DFT results

Within r2SCAN meta-GGA, La3Co2Si2 [Pbcm] is found to have a Co–Si nearest-neighbor distance of 2.42 Å, a La–Co nearest-neighbor distance of 2.71 Å and a La–Si nearest-neighbor distance of 2.95 Å.

Ni9PdAl2 [P4/mmm] was studied in r2SCAN meta-GGA, where its atomic volume equals 11.2 Å^3/atom.

Within r2SCAN+rVV10, K2SiCl6 [Fm-3m] is found to have an average Bader volume of K of 20.5 Å³, an average Bader volume of Si of 4.3 Å³ and an average Bader volume of Cl of 28.5 Å³.

Within r2SCAN meta-GGA, zirconium (Zr) [R-3m] is found to have a spectral width of the indefinite-permittivity range of 0.00 eV and an interband ε2 averaged over 800–2500 nm of 49.

Within r2SCAN+rVV10, C16H48Si8 [P-1] is found to have an average Bader volume of Si of 13.5 Å³, an average Bader volume of C of 14.4 Å³ and an average Bader volume of H of 7.4 Å³.

Ba5Sb3F [I4/mcm] was studied in r2SCAN+rVV10, where its bulk/shear modulus ratio equals 1.55, its longitudinal speed of sound equals 3.25 km s⁻¹, its vt equals 1.92 km s⁻¹, its average acoustic velocity equals 2.12 km s⁻¹, its Debye temp. equals 188 K and its lower limit of lattice thermal conductivity equals 0.35 W/(m K).

HfTi4Ru [C2/m] was studied in r2SCAN meta-GGA, where its Vzz(Hf) equals 13.0 ×10²¹ V/m², its EFG asymmetry parameter η at the Hf site equals 0.42, its Hf NQCC (absolute value) equals 1063 MHz, its maximum hafnium nuclear quadrupole resonance (NQR) frequency equals 224 MHz, its Vzz(Ru) equals 4.83 ×10²¹ V/m² and its EFG asymmetry parameter η at the Ru site equals 0.82.

UIrB3 [P6_3/mmc] was studied in r2SCAN meta-GGA, where its ε1 at 633 nm equals 9.0 and its ε″(633 nm) equals 22.

NiRh3Ir12 [P4/mmm] was studied in r2SCAN meta-GGA, where its N_3d(EF) of Ni in states/(eV·Ni atom) equals 0.90, its N_4d(EF) of Rh in states/(eV·Rh atom) equals 0.83 and its N_5d(EF) of Ir in states/(eV·Ir atom) equals 0.92.

ThH2Br2 [R-3m] was studied in r2SCAN+rVV10, where its computed minimum direct band gap equals 3.41 eV and its computed band gap with SOC equals 3.11 eV.

Within r2SCAN+U, KMgPuBr6 [P-31c] is found to have an average Bader volume of K of 23.2 Å³, an average Bader volume of Mg of 6.0 Å³, an average Bader volume of Pu of 21.7 Å³ and an average Bader volume of Br of 43.1 Å³.

LiN3·H2O [P63/mcm] was studied in r2SCAN shifted to the HSE06 gap, where its ordinary-ray index of refraction at a wavelength of 589 nm equals 1.93 and its c-axis refractive index at 589 nm equals 1.44.

ThCr2Ge2 [I4/mmm] was studied in r2SCAN meta-GGA, where its Ge 4s orbital occupancy per atom equals 1.3, its occupied Ge 4s band centre relative to EF equals -9.40 eV, its Ge 4p orbital occupancy per atom equals 3.0 and its occupied Ge 4p band centre relative to EF equals -3.35 eV.

Within r2SCAN+rVV10, C9H13F6N2O2PRu [P1] is found to have an electron effective mass along an axis tilted 6 degrees from [101] of 15 m₀.

Bi2MgSnO6 [P2_1/c] was studied in r2SCAN shifted to the HSE06 gap, where its refractive index for 589 nm light polarised parallel to the b-axis equals 2.37, its refractive index at 589 nm approximately along c* equals 2.41 and its refractive index at 589 nm in a direction 8° from the a axis equals 2.42.

Within r2SCAN+U, K2CoCl2F2 [C2/m] is found to have an electron effective mass along the b axis of 21 m₀.

RhPd2Ga8 [C2/m] was studied in r2SCAN meta-GGA, where its shear elastic modulus equals 31.1 GPa, its elastic modulus equals 84.5 GPa, its ν equals 0.36, its density ρ equals 8.11 g/cm³, its incompressibility K equals 98.0 GPa and its AU equals 1.1.

NaMn2MoF8 [Cmmm] was studied in r2SCAN+U, where its saturation magnetisation μ_0M_s equals 0.50 T.

Within r2SCAN+rVV10, FrLi2At3 [Cmcm] is found to have a Li–At nearest-neighbor distance of 2.78 Å and a Fr–At nearest-neighbor distance of 4.10 Å.

Within r2SCAN meta-GGA, Cu4Mg2V6O21 [P1] is found to have a saturation magnetisation μ_0M_s of 0.053 T.

Within HSE06 hybrid DFT, Mg2Ti7O15 [P2_1/m] is found to have a maximum absolute site-projected moment within Ti spheres of 0.65 μ_B.

Within r2SCAN+rVV10, Mg2CdTe3 [Cc] is found to have a bulk/shear modulus ratio of 3.01, a longitudinal speed of sound of 3.59 km s⁻¹, a vt of 1.72 km s⁻¹, an average acoustic velocity of 1.94 km s⁻¹, a Debye temp. of 178 K and a lower limit of lattice thermal conductivity of 0.37 W/(m K).

Within r2SCAN+rVV10, CsGaHfCl6 [P-31c] is found to have a Cs 5p orbital occupancy per atom of 6.0, an occupied Cs 5p band center relative to the valence band maximum of -6.99 eV, a Ga 4s orbital occupancy per atom of 2.0, an occupied Ga 4s band center relative to the valence band maximum of -2.20 eV, a Ga 4p orbital occupancy per atom of 0.8 and a Hf 5d orbital occupancy per atom of 2.4.

CeEuCo4Si4 [P4/mmm] was studied in r2SCAN meta-GGA, where its Co NQCC (absolute value) equals 20.1 MHz and its maximum cobalt nuclear quadrupole resonance (NQR) frequency equals 4.28 MHz.